Relaxed structures from a DFT study of Cl on O's site in ZrO2 (P21/c)

They can include metastable forms and reference structures, such as a clean host or a free molecule. Learned potentials proposed many of the starting structures, and made any amorphous part.

A periodic cell (ClO95Zr48, charge -1), relaxed in HSE06:
144
Lattice="-4.2917 -10.4497 -5.2508 4.2917 -10.4497 5.2508 -11.1685 5.2249 5.2802" pbc="T T T"
Zr -3.405 -10.241 -3.721
O -4.957 -9.081 -2.709
O -4.575 -11.834 -2.5
O -4.499 -6.559 -2.49
O -2.608 -14.81 -1.808
O -2.647 -9.581 -1.823
O -7.842 -9.549 -1.835
O -2.657 -4.415 -1.801
Zr -6.063 -5.433 -1.515
Zr -6.053 -10.597 -1.439
Zr -3.806 -13.293 -1.103
Zr -9.009 -8.022 -1.082
Zr -3.812 -8.041 -1.098
O -2.056 -17.425 -0.851
O -7.246 -12.137 -0.863
O -2.102 -12.176 -0.802
O -12.398 -6.972 -0.775
O -2.077 -6.987 -0.812
O -7.254 -6.928 -0.784
O -0.218 -19.659 -0.119
O -5.387 -14.375 -0.139
O -0.232 -14.407 -0.103
O -5.394 -9.166 -0.096
O -0.23 -9.198 -0.122
O -10.539 -3.953 -0.108
O -5.352 -3.958 -0.103
O -0.184 -4.029 -0.148
O -10.542 -9.184 -0.013
O -4.931 -11.687 0.134
O -4.917 -6.497 0.137
O -10.094 -6.488 0.156
O -3.068 -13.919 0.801
O -8.19 -8.728 0.811
O -3.059 -8.724 0.805
O -13.367 -3.521 0.831
O -8.212 -3.509 0.815
O -3.02 -3.468 0.82
Zr -1.17 -2.636 0.998
Zr -1.384 -18.057 1.091
Zr -6.489 -12.833 1.099
Zr -1.34 -12.84 1.104
Zr -11.65 -7.633 1.139
Zr -6.501 -7.601 1.12
Zr -1.327 -7.637 1.109
Zr -11.643 -2.411 1.108
Zr -6.484 -2.381 1.098
Cl -2.394 -0.553 1.323
Zr 0.895 -15.463 1.536
Zr -4.25 -15.444 1.533
Zr -9.4 -10.221 1.548
Zr 0.914 -10.242 1.532
Zr 0.973 -5.081 1.532
Zr -9.403 -5 1.545
Zr -4.242 -5.003 1.54
Zr -4.241 -10.219 1.563
Zr -4.598 0.47 1.613
O -2.49 -16.482 1.814
O -7.67 -11.327 1.824
O -2.526 -11.339 1.836
O -2.516 -6.111 1.817
O -7.67 -0.882 1.835
O -12.86 -6.123 1.858
O -7.691 -6.115 1.852
O -5.812 -14.292 2.503
O -0.652 -14.31 2.518
O -5.815 -9.091 2.521
O -0.647 -9.121 2.502
O -0.606 -3.951 2.486
O -10.976 -3.907 2.521
O -5.815 -3.889 2.512
O -10.97 -9.11 2.564
O -0.181 -11.798 2.739
O -0.189 -6.591 2.741
O -5.351 -1.361 2.736
O -6.185 1.43 2.724
O -5.32 -16.916 2.785
O -10.486 -11.804 2.772
O -5.356 -11.776 2.76
O -10.522 -6.581 2.776
O -5.352 -6.555 2.758
O -10.526 -1.388 2.756
O -8.638 -14.773 3.442
O -3.476 -14.76 3.434
O -3.493 -9.56 3.435
O -3.475 -4.321 3.416
O -8.642 -9.564 3.45
O 1.653 -9.629 3.477
O -8.648 -4.355 3.455
O -8.733 0.789 3.489
Zr -6.925 -15.9 3.737
Zr -6.924 -10.67 3.743
Zr -1.762 -10.682 3.737
Zr -1.772 -5.465 3.737
Zr -12.081 -5.448 3.747
Zr -6.918 -5.449 3.746
Zr -12.077 -0.265 3.711
Zr -12.039 -10.673 3.768
Zr -6.91 -0.232 3.756
Zr 0.494 -13.273 4.14
Zr -4.685 -2.821 4.141
Zr -9.785 2.374 4.138
Zr -9.839 -13.295 4.181
Zr -4.683 -13.276 4.161
Zr -9.83 -8.059 4.189
Zr -4.666 -8.055 4.185
Zr 0.491 -8.058 4.173
Zr -9.825 -2.845 4.187
O 2.327 -12.377 4.278
O -8.116 -12.181 4.469
O -2.996 -12.165 4.462
O -8.112 -6.96 4.468
O -2.98 -6.915 4.46
O -8.129 -1.764 4.499
O -6.261 -9.18 5.139
O -1.216 -9.133 5.085
O -6.24 -3.955 5.141
O -0.687 -11.692 5.344
O -10.933 -11.716 5.401
O -5.795 -11.718 5.388
O -10.943 -6.498 5.399
O -5.789 -6.488 5.385
O -0.617 -6.444 5.351
O -10.935 -1.301 5.4
O -5.774 -1.275 5.396
O -10.894 3.905 5.386
O -3.909 -3.479 6.039
O -9.081 -8.72 6.095
O -3.941 -8.729 6.069
O 1.151 -8.528 6.069
O -9.08 -3.498 6.109
O -9.088 1.722 6.095
Zr -7.347 -7.622 6.373
Zr -2.151 -7.619 6.384
Zr -7.333 -2.419 6.368
Zr -5.101 -10.229 6.792
Zr -5.083 -5.005 6.792
O -8.551 -11.354 7.086
O -8.512 -6.082 7.07
O -3.377 -6.069 7.107
O -8.495 -0.891 7.104
O -6.701 -9.119 7.761
O -6.672 -3.9 7.781
O -6.189 -6.582 8.002
Zr -7.776 -5.485 8.999

A periodic cell (ClO95Zr48, charge +3), relaxed in HSE06:
144
Lattice="-4.2917 -10.4497 -5.2508 4.2917 -10.4497 5.2508 -11.1685 5.2249 5.2802" pbc="T T T"
Zr -3.394 -10.226 -3.726
O -4.956 -9.107 -2.733
O -4.488 -11.79 -2.454
O -4.489 -6.585 -2.517
O -2.566 -9.433 -1.912
O -2.611 -14.752 -1.783
O -7.771 -9.555 -1.81
O -2.602 -4.333 -1.833
Zr -6.086 -10.687 -1.515
Zr -6.073 -5.434 -1.529
Zr -3.832 -7.995 -1.17
Zr -3.855 -13.29 -1.079
Zr -8.987 -8.05 -1.092
O -2.091 -17.407 -0.81
O -7.279 -12.196 -0.8
O -12.43 -6.913 -0.756
O -7.253 -6.938 -0.805
O -2.085 -12.2 -0.734
O -2.113 -6.933 -0.72
O -0.252 -19.633 -0.12
O -5.362 -14.423 -0.098
O -0.213 -14.413 -0.126
O -10.539 -9.177 -0.109
O -5.352 -9.158 -0.076
O -0.178 -9.115 -0.141
O -10.534 -3.96 -0.104
O -5.385 -3.953 -0.13
O -0.227 -3.937 -0.113
O -10.077 -6.493 0.124
O -4.907 -6.504 0.114
O -5.025 -11.731 0.175
Cl -2.469 -10.424 0.503
O -8.215 -8.712 0.806
O -13.349 -3.562 0.771
O -8.199 -3.483 0.79
O -3.053 -3.526 0.773
O -3.08 -13.81 0.918
O -2.944 -8.852 0.893
Zr -1.2 -13.048 1.016
Zr -1.343 -18.068 1.089
Zr -6.572 -12.895 1.112
Zr -11.637 -7.61 1.113
Zr -6.54 -7.55 1.086
Zr -1.193 -7.515 1.132
Zr -11.652 -2.428 1.128
Zr -6.485 -2.389 1.103
Zr -1.344 -2.398 1.101
Zr 0.97 -15.501 1.525
Zr -9.405 -10.226 1.524
Zr 0.914 -10.21 1.502
Zr -9.392 -4.995 1.515
Zr -4.238 -5.016 1.535
Zr 0.94 -4.951 1.544
Zr -4.255 -15.453 1.555
Zr -4.684 -10.242 1.634
Zr -4.231 0.223 1.564
O -2.512 -16.521 1.805
O -7.662 -11.317 1.847
O -7.68 -6.079 1.827
O -7.685 -0.904 1.835
O -2.535 -6.176 1.856
O -12.858 -6.145 1.907
O -2.528 -0.898 1.853
O -0.605 -14.388 2.501
O -5.815 -14.316 2.524
O -10.965 -9.096 2.523
O -0.683 -9.085 2.514
O -10.955 -3.902 2.513
O -5.804 -3.877 2.499
O -0.662 -3.876 2.521
O -5.804 1.357 2.521
O -5.959 -9.042 2.569
O -0.512 -11.793 2.657
O -10.487 -6.551 2.741
O -5.352 -6.566 2.75
O -5.359 -1.338 2.747
O -5.358 -16.995 2.752
O -10.504 -11.805 2.753
O -5.404 -11.772 2.798
O -0.169 -6.539 2.759
O -10.51 -1.355 2.785
O -3.527 -9.676 3.292
O -8.633 -14.763 3.4
O 1.62 -9.59 3.422
O -8.624 -4.323 3.421
O -3.477 -4.344 3.415
O -8.627 0.914 3.418
O -3.496 -14.8 3.451
O -8.676 -9.579 3.45
Zr -6.938 -15.892 3.739
Zr -12.061 -10.692 3.723
Zr -1.78 -5.456 3.741
Zr -12.015 -5.397 3.682
Zr -6.913 -5.438 3.738
Zr -6.92 -0.212 3.733
Zr -7.021 -10.689 3.828
Zr -12.062 -0.216 3.772
Zr -1.746 -10.584 3.853
Zr -9.796 -8.03 4.144
Zr -4.697 -2.839 4.141
Zr -9.859 -13.317 4.167
Zr -4.677 -13.288 4.18
Zr 0.47 -13.304 4.159
Zr -4.688 -8.053 4.192
Zr 0.497 -8.041 4.168
Zr -9.781 -2.822 4.159
Zr -9.833 2.396 4.172
O -2.957 -12.142 4.388
O -8.165 -12.174 4.51
O 2.14 -12.161 4.462
O -2.966 -6.979 4.458
O -8.099 -6.949 4.462
O -8.101 -1.703 4.491
O -6.258 -3.971 5.142
O -6.25 -9.197 5.17
O -1.085 -9.177 5.164
O -10.941 -11.721 5.389
O -5.818 -11.742 5.411
O -0.63 -11.704 5.375
O -10.914 -6.493 5.364
O -5.776 -6.53 5.384
O -0.646 -6.501 5.385
O -5.773 -1.272 5.382
O -10.898 -1.217 5.414
O -10.973 3.955 5.406
O -3.883 -8.789 6
O -3.94 -3.539 6.032
O -9.067 -8.747 6.053
O 1.235 -8.717 6.056
O -9.056 -3.504 6.083
O -9.055 1.73 6.063
Zr -7.363 -7.631 6.382
Zr -2.21 -7.606 6.376
Zr -7.339 -2.388 6.373
Zr -5.114 -10.245 6.802
Zr -5.135 -5.024 6.798
O -8.55 -11.396 7.149
O -8.602 -6.154 7.117
O -3.42 -6.144 7.102
O -8.543 -0.881 7.119
O -6.683 -9.119 7.785
O -6.699 -3.899 7.779
O -6.249 -6.573 8.017
Zr -7.813 -5.457 9.007

A periodic cell (ClO95Zr48, charge +2, net moment 1 μB), relaxed in HSE06:
144
Lattice="-4.2917 -10.4497 -5.2508 4.2917 -10.4497 5.2508 -11.1685 5.2249 5.2802" pbc="T T T"
Zr -3.388 -10.242 -3.718
O -4.954 -9.104 -2.735
O -4.489 -11.794 -2.488
O -4.486 -6.587 -2.518
O -2.651 -14.854 -1.788
O -7.782 -9.56 -1.81
O -2.614 -4.35 -1.827
O -2.653 -9.593 -1.74
Zr -6.08 -10.682 -1.531
Zr -6.067 -5.435 -1.542
Zr -3.792 -13.28 -1.118
Zr -8.99 -8.05 -1.096
Zr -3.833 -8.022 -1.15
O -1.965 -12.372 -0.976
O -2.069 -17.437 -0.825
O -7.264 -12.193 -0.806
O -2.088 -6.976 -0.782
O -12.405 -6.95 -0.783
O -7.262 -6.928 -0.811
O -0.24 -19.642 -0.117
O -5.356 -14.41 -0.104
O -0.191 -14.446 -0.144
O -10.543 -9.181 -0.114
O -5.422 -9.154 -0.094
O -0.22 -9.166 -0.109
O -10.541 -3.954 -0.099
O -5.384 -3.951 -0.141
O -0.226 -3.952 -0.118
O -4.98 -11.697 0.141
O -10.077 -6.486 0.123
O -4.914 -6.498 0.111
O -8.233 -8.696 0.811
O -8.206 -3.478 0.785
O -3.061 -3.504 0.79
O -3.057 -13.827 0.861
O -13.385 -3.496 0.852
Zr -1.189 -13.055 0.981
O -3.18 -8.558 0.96
Zr -1.337 -18.074 1.088
Zr -6.537 -12.876 1.094
Zr -11.641 -7.606 1.119
Zr -6.55 -7.542 1.089
Zr -1.23 -7.548 1.124
Zr -11.639 -2.424 1.134
Zr -6.487 -2.387 1.094
Zr -1.342 -2.399 1.097
Cl -2.313 -10.775 1.176
Zr 0.971 -15.503 1.516
Zr -4.248 -15.442 1.537
Zr -9.404 -10.23 1.521
Zr 0.918 -10.23 1.529
Zr -9.416 -4.991 1.531
Zr -4.244 -5.001 1.528
Zr 0.93 -4.978 1.533
Zr -4.649 -10.191 1.589
Zr -4.243 0.225 1.556
O -2.51 -16.523 1.791
O -7.654 -11.31 1.83
O -12.813 -6.063 1.831
O -7.689 -6.066 1.825
O -2.522 -6.135 1.822
O -7.674 -0.883 1.814
O -2.528 -0.888 1.836
O -0.615 -14.388 2.475
O -5.81 -14.305 2.523
O -10.964 -9.107 2.512
O -10.974 -3.895 2.536
O -5.808 -3.868 2.495
O -0.655 -3.872 2.511
O -5.812 1.362 2.519
O -5.96 -9.027 2.561
O -0.639 -9.047 2.552
O -5.351 -16.992 2.745
O -10.498 -11.815 2.75
O -0.349 -11.823 2.723
O -10.486 -6.561 2.742
O -0.185 -6.54 2.744
O -5.359 -1.338 2.748
O -5.382 -11.755 2.766
O -5.356 -6.549 2.75
O -10.501 -1.357 2.777
O -8.645 -14.785 3.443
O -3.485 -14.784 3.426
O -3.573 -9.626 3.402
O 1.642 -9.595 3.434
O -8.634 -4.328 3.428
O -3.479 -4.34 3.419
O -8.645 0.884 3.443
O -8.672 -9.593 3.45
Zr -6.932 -15.893 3.742
Zr -12.063 -10.704 3.712
Zr -12.07 -5.464 3.745
Zr -6.916 -5.435 3.738
Zr -1.765 -5.437 3.737
Zr -6.928 -0.221 3.735
Zr -6.996 -10.687 3.806
Zr -1.755 -10.59 3.818
Zr -12.061 -0.219 3.761
Zr 0.476 -13.29 4.141
Zr -9.795 -8.038 4.133
Zr -4.689 -2.834 4.143
Zr -9.851 -13.305 4.18
Zr -4.675 -13.279 4.168
Zr -4.682 -8.043 4.191
Zr 0.494 -8.041 4.165
Zr -9.814 -2.844 4.169
Zr -9.829 2.393 4.174
O -2.945 -12.153 4.367
O -8.089 -6.961 4.448
O -8.139 -12.191 4.492
O 2.174 -12.18 4.45
O -2.957 -6.957 4.455
O -8.105 -1.731 4.468
O -6.249 -3.962 5.138
O -6.252 -9.194 5.167
O -1.103 -9.176 5.156
O -10.935 -11.731 5.388
O -5.8 -11.733 5.396
O -0.64 -11.697 5.377
O -10.891 -6.518 5.373
O -5.786 -6.503 5.393
O -0.632 -6.493 5.375
O -5.779 -1.271 5.377
O -10.916 -1.246 5.407
O -10.952 3.956 5.406
O -9.07 -8.733 6.06
O -3.914 -8.727 6.055
O 1.227 -8.713 6.06
O -9.068 -3.511 6.081
O -3.933 -3.513 6.051
O -9.074 1.753 6.094
Zr -7.356 -7.63 6.377
Zr -2.208 -7.597 6.372
Zr -7.342 -2.401 6.36
Zr -5.112 -10.236 6.797
Zr -5.125 -5.014 6.801
O -8.52 -11.358 7.118
O -8.568 -6.135 7.105
O -3.399 -6.108 7.095
O -8.53 -0.885 7.086
O -6.681 -9.115 7.784
O -6.69 -3.898 7.778
O -6.229 -6.577 8.02
Zr -7.794 -5.455 9.006

A periodic cell (ClO95Zr48, charge +1), relaxed in HSE06:
144
Lattice="-4.2917 -10.4497 -5.2508 4.2917 -10.4497 5.2508 -11.1685 5.2249 5.2802" pbc="T T T"
Zr -3.366 -10.221 -3.731
O -4.952 -9.14 -2.771
O -4.499 -11.827 -2.488
O -4.534 -6.616 -2.52
O -2.629 -14.794 -1.822
O -7.778 -9.582 -1.846
O -2.634 -9.579 -1.823
O -2.799 -4.497 -1.761
Zr -6.055 -10.673 -1.532
Zr -6.129 -5.535 -1.534
Zr -3.812 -13.298 -1.07
Zr -8.991 -8.084 -1.089
Zr -3.822 -8.074 -1.096
O -2.088 -17.412 -0.815
O -7.242 -12.172 -0.811
O -2.1 -12.178 -0.79
O -7.276 -6.999 -0.781
O -2.086 -6.997 -0.803
O -12.426 -6.929 -0.77
O -0.171 -19.553 -0.148
O -5.386 -14.427 -0.108
O -0.231 -14.396 -0.112
O -10.552 -9.173 -0.102
O -5.387 -9.201 -0.123
O -0.222 -9.188 -0.118
O -10.545 -3.953 -0.098
O -5.515 -4.045 -0.079
O -0.233 -3.983 -0.081
O -4.924 -11.728 0.133
O -10.086 -6.496 0.144
O -4.932 -6.528 0.123
O -3.067 -13.961 0.815
O -8.212 -8.741 0.813
O -3.058 -8.735 0.809
O -13.339 -3.481 0.834
O -8.246 -3.48 0.841
O -3.109 -3.485 0.77
Zr -1.339 -18.071 1.089
Zr -6.488 -12.831 1.111
Zr -1.351 -12.84 1.086
Zr -11.65 -7.615 1.127
Zr -6.498 -7.625 1.121
Zr -1.335 -7.637 1.108
Zr -11.618 -2.382 1.144
Zr -6.543 -2.385 1.149
Zr -1.311 -2.464 1.197
Zr -4.273 -15.463 1.537
Zr 0.903 -15.464 1.535
Zr -4.248 -10.235 1.531
Zr 0.94 -10.222 1.494
Zr -4.246 -5.027 1.547
Zr 0.918 -5.023 1.525
Zr -4.242 0.196 1.521
Zr -9.397 -10.226 1.558
Zr -9.407 -5.013 1.554
O -2.574 -16.607 1.827
O -2.536 -11.335 1.826
O -7.68 -6.106 1.834
O -2.524 -6.121 1.829
O -7.702 -0.869 1.846
O -2.517 -0.922 1.759
O -7.684 -11.344 1.855
O -12.837 -6.111 1.86
O -0.77 -14.386 2.505
O -5.826 -14.325 2.517
O -10.964 -9.094 2.535
O -5.814 -9.107 2.52
O -0.63 -9.125 2.518
O -10.966 -3.876 2.538
O -5.811 -3.877 2.523
O -0.668 -3.902 2.531
O -5.814 1.331 2.512
O -0.235 -11.857 2.744
O -5.368 -1.338 2.75
O -5.369 -17.034 2.767
O -10.5 -11.764 2.77
O -5.351 -11.791 2.766
O -10.512 -6.566 2.777
O -5.354 -6.57 2.755
O -0.199 -6.58 2.754
O -10.528 -1.328 2.785
O -8.638 -14.769 3.435
O -3.526 -14.826 3.447
O -3.488 -9.57 3.438
O 1.705 -9.604 3.435
O -3.479 -4.342 3.423
O -8.642 -9.57 3.467
O -8.648 -4.346 3.467
O -8.648 0.918 3.451
Zr -1.782 -10.678 3.721
Zr -6.898 -10.647 3.745
Zr -1.771 -5.471 3.742
Zr -6.925 -5.441 3.744
Zr -6.928 -0.198 3.734
Zr -6.926 -15.892 3.751
Zr -12.069 -10.656 3.757
Zr -12.075 -5.446 3.757
Zr -12.122 -0.231 3.771
Cl 2.392 -12.502 3.952
Zr 0.162 -13.436 4.141
Zr -4.674 -2.829 4.146
Zr -4.686 -13.289 4.166
Zr -9.752 -13.206 4.179
Zr -9.825 -8.053 4.185
Zr -4.679 -8.056 4.167
Zr 0.482 -8.073 4.159
Zr -9.84 -2.822 4.175
Zr -9.846 2.412 4.186
O -8.086 -6.989 4.441
O -2.947 -12.208 4.457
O -8.077 -12.146 4.496
O -2.958 -6.962 4.462
O -8.114 -1.71 4.453
O -1.082 -9.215 5.14
O -6.235 -3.943 5.135
O -6.25 -9.163 5.161
O -0.639 -11.779 5.366
O -10.934 -11.696 5.399
O -5.772 -11.702 5.401
O -10.933 -6.486 5.403
O -5.765 -6.485 5.37
O -0.632 -6.522 5.379
O -10.954 -1.274 5.403
O -5.781 -1.25 5.375
O -11.005 3.999 5.411
O 1.25 -8.754 6.034
O -3.899 -3.491 6.037
O -9.097 -8.671 6.141
O -3.921 -8.722 6.067
O -9.099 -3.422 6.092
O -9.093 1.746 6.081
Zr -7.35 -2.346 6.33
Zr -7.353 -7.577 6.37
Zr -2.198 -7.633 6.365
Zr -5.132 -10.202 6.81
Zr -5.055 -5.003 6.751
O -8.408 -5.909 6.924
O -8.539 -11.313 7.1
O -3.366 -6.101 7.077
O -8.52 -0.853 7.087
O -6.612 -3.804 7.739
O -6.693 -9.076 7.8
O -6.162 -6.511 8.002
Zr -7.6 -5.178 8.884

A periodic cell (ClO95Zr48, net moment 1 μB), relaxed in HSE06:
144
Lattice="-4.2917 -10.4497 -5.2508 4.2917 -10.4497 5.2508 -11.1685 5.2249 5.2802" pbc="T T T"
Zr -3.403 -10.239 -3.719
O -4.956 -9.077 -2.706
O -4.569 -11.831 -2.495
O -4.505 -6.558 -2.492
O -2.608 -14.806 -1.812
O -2.648 -9.579 -1.822
O -7.838 -9.542 -1.843
O -2.657 -4.411 -1.802
Zr -6.062 -5.427 -1.512
Zr -6.045 -10.594 -1.432
Zr -3.804 -13.29 -1.102
Zr -8.992 -8.03 -1.055
Zr -3.811 -8.038 -1.096
O -7.247 -12.131 -0.863
O -2.072 -17.419 -0.834
O -2.103 -12.175 -0.797
O -12.383 -6.97 -0.788
O -2.079 -6.982 -0.811
O -7.257 -6.931 -0.781
O -0.178 -4.027 -0.152
O -0.229 -19.656 -0.112
O -5.389 -14.37 -0.139
O -0.232 -14.407 -0.105
O -5.396 -9.161 -0.094
O -0.233 -9.195 -0.121
O -10.539 -3.954 -0.106
O -5.354 -3.946 -0.102
O -10.541 -9.189 -0.038
O -4.934 -11.683 0.136
O -4.922 -6.487 0.137
O -10.087 -6.49 0.156
O -3.069 -13.925 0.804
O -8.203 -8.719 0.818
O -3.063 -8.719 0.807
O -13.367 -3.522 0.83
O -8.214 -3.501 0.817
O -3.022 -3.457 0.821
Zr -1.166 -2.643 0.994
Zr -1.386 -18.054 1.101
Zr -6.489 -12.833 1.099
Zr -1.34 -12.839 1.105
Zr -11.652 -7.626 1.14
Zr -6.499 -7.593 1.125
Zr -1.332 -7.631 1.108
Zr -11.646 -2.407 1.109
Zr -6.496 -2.377 1.103
Cl -2.363 -0.548 1.325
Zr 0.894 -15.462 1.534
Zr -4.25 -15.441 1.533
Zr 0.91 -10.239 1.532
Zr 0.976 -5.078 1.531
Zr -9.404 -4.997 1.549
Zr -4.244 -4.993 1.54
Zr -9.404 -10.227 1.555
Zr -4.244 -10.215 1.562
Zr -4.576 0.44 1.558
O -2.501 -16.492 1.821
O -7.674 -11.326 1.823
O -2.531 -11.336 1.836
O -2.521 -6.103 1.818
O -7.68 -0.877 1.84
O -12.859 -6.124 1.857
O -7.69 -6.107 1.853
O -5.816 -14.306 2.504
O -0.655 -14.314 2.518
O -5.82 -9.087 2.521
O -0.653 -9.117 2.503
O -0.607 -3.951 2.486
O -10.977 -3.899 2.525
O -5.811 -3.866 2.517
O -10.972 -9.108 2.556
O -0.19 -11.798 2.745
O -0.195 -6.587 2.743
O -6.079 1.411 2.657
O -5.332 -16.969 2.772
O -10.491 -11.804 2.777
O -5.362 -11.782 2.759
O -10.522 -6.576 2.777
O -5.355 -6.546 2.758
O -10.52 -1.375 2.757
O -5.377 -1.322 2.758
O -8.639 -14.778 3.442
O -3.486 -14.769 3.437
O -3.5 -9.556 3.438
O -3.476 -4.311 3.417
O -8.647 -9.566 3.452
O 1.648 -9.621 3.481
O -8.647 -4.344 3.455
O -8.698 0.823 3.474
Zr -6.921 -15.889 3.739
Zr -6.929 -10.671 3.743
Zr -1.774 -10.676 3.727
Zr -1.775 -5.452 3.731
Zr -6.925 -5.443 3.749
Zr -12.078 -0.263 3.712
Zr -12.045 -10.672 3.771
Zr -12.083 -5.447 3.751
Zr -6.94 -0.229 3.778
Zr 0.498 -13.277 4.135
Zr -4.682 -2.813 4.146
Zr -9.786 2.391 4.137
Zr -9.84 -13.296 4.186
Zr -4.683 -13.275 4.162
Zr -9.832 -8.056 4.188
Zr -4.685 -8.051 4.176
Zr 0.485 -8.05 4.161
Zr -9.836 -2.845 4.185
O 2.327 -12.374 4.278
O -8.119 -12.182 4.471
O -2.988 -12.169 4.46
O -8.113 -6.957 4.468
O -2.994 -6.908 4.461
O -8.13 -1.748 4.494
O -6.261 -9.18 5.139
O -1.216 -9.123 5.09
O -6.242 -3.95 5.145
O -10.945 -11.721 5.408
O -5.796 -11.717 5.387
O -0.685 -11.669 5.359
O -10.945 -6.496 5.403
O -5.794 -6.484 5.385
O -0.644 -6.443 5.356
O -10.935 -1.299 5.399
O -5.786 -1.275 5.397
O -10.889 3.905 5.385
O -3.913 -3.475 6.039
O -9.082 -8.717 6.096
O -3.949 -8.71 6.072
O 1.116 -8.531 6.082
O -9.082 -3.495 6.104
O -9.081 1.722 6.086
Zr -7.353 -7.619 6.374
Zr -2.197 -7.583 6.362
Zr -7.337 -2.421 6.375
Zr -5.108 -10.227 6.785
Zr -5.099 -4.996 6.79
O -8.551 -11.352 7.088
O -8.515 -6.077 7.072
O -3.383 -6.068 7.098
O -8.5 -0.896 7.109
O -6.687 -9.114 7.763
O -6.676 -3.896 7.785
O -6.191 -6.574 8.002
Zr -7.78 -5.482 9.001
